DFT results

Formula, System, Theory, Remark, Shortest edge length of the pseudo-cubic unit cell [Å], Intermediate edge length of the pseudocubic cell [Å], Largest of the three pseudocubic cell lengths [Å]
"Ti-substituted Pca2₁ HfO2, 6.25% of cation sites", "epitaxially strained to the (001) plane of the polar phase at 0% biaxial strain, in its own lowest-energy orientation, single Hf30Ti2O64 SQS", r2SCAN, not checked against measurements, 5.011, 5.046, 5.242
antipolar orthorhombic (Pbca) ZrO2 with Ba on 6.25% of the cation sites and W on 6.25% of the cation sites, "stress-free, one quasi-random Zr28Ba2W2O64 cell", PBEsol, not checked against measurements, 5.076, 5.120, 5.267